Calculated properties

## dissociation of adsorbed CH3OH to adsorbed CH3O and H on Ru(0001) with 2.5 preadsorbed acetylacetonate ligands per nm², 1.59 nm² cell, acac: acetylacetonate
RPBE//rev-vdW-DF2 results
remark: any barrier to entering the layer is left out
apparent activation energy relative to the gas-phase reactant: 1.68 eV

## CH2CH2I adsorbed on the Mo(110) surface precovered with 10.7 × 10^14 F atoms/cm², 1.12 nm² cell
r2SCAN+rVV10//rev-vdW-DF2 results
remark: the same calculation in rev-vdW-DF2 missed its lab check on clean surfaces; the layer rearranges into a higher form than its reference, and a lower one may exist; an adsorbed state may be short-lived; the layer has a lower arrangement that the search missed
E_f [CH4(g)/HI(g)/H2(g) reference]: 0.76 eV

## initially clean Ir(111) after adsorption of 11.8 H atoms per nm², reaction H(g) → H(surface), 0.76 nm² cell
r2SCAN+rVV10 results
remark: this method missed its lab check
coverage-averaged reaction energy, 0 → this coverage: -2.91 eV

## C on an interstitial site of the Si-terminated NiSi2(111) / N-terminated TiN(111) coincidence interface, one solute atom per 0.88 nm², matched at 7:12 surface cells, rotated by 10.9°, TiN strained by -2.8% and -2.8%
RPBE results
remark: the same calculation in r2SCAN missed its lab check; an idealized interface, with no sites tried inside the TiN; the conductor would break within itself first; the fracture surfaces are metastable
Rice-Wang change in work of separation per solute atom, solute on the TiN fracture surface (negative if embrittling): -0.91 eV

## non-crystalline MgSiO3, one N2 molecule, at one cell's lowest site, centred 2.5 Å from the nearest atom of the undisturbed glass, closest contact N to Mg 2.44 Å
r2SCAN on r2SCAN+rVV10 geometries results
remark: not checked against measurements; a learned potential made the glass; bonds of the glass change
ΔE_sol (free gas → dissolved state, negative if exothermic): 0.32 eV

## amorphous In-Ga oxide (In:Ga = 2:1), O atom (bonded to 3 In and 1 Ga; to 2 In and 1 Ga without the defect; 3.56 Å from the defect) at interstitial H (charge -1; as a hydroxyl; nearest metals Ga at 2.5 Å, In at 2.7 Å, In at 2.8 Å, In at 3.0 Å and In at 3.1 Å)
LAK on r2SCAN geometries results
remark: such values missed their lab check; a learned potential made the glass; it may ionize in a larger cell; metals trap two of the electrons, and in HSE06 such forms are almost never as stable as charge +1; includes a lasting rearrangement of the glass
¹⁷O C_Q: 2.89 MHz

## amorphous InGaZnO4 (a-InGaZnO4), O atom (bonded to 2 In and 2 Zn; 1.89 Å from the defect) at an O vacancy (charge +2; the missing O was bonded to 1 In, 1 Ga and 2 Zn; nearest metals Zn at 1.9 Å, Ga at 2.0 Å, Zn at 2.4 Å, In at 2.5 Å and Ga at 3.2 Å)
HSE06 on r2SCAN geometries results
remark: such values missed their lab check; a learned potential made the glass
¹⁷O C_Q: -2.98 MHz

## (0001) LaF3, ligand transfer F* + SiF2Cl2 → Cl* + SiF3Cl, which hands Cl to a top La atom (originally bonded to 9 F), 1.33 nm² cell
HSE06-D3(BJ)//r2SCAN+rVV10 results
remark: r2SCAN+rVV10 missed its lab check on barriers; a higher saddle may lie on the way; other bonds change too; the saddle covers only part of the step
reverse barrier from the adsorbed products: 0.75 eV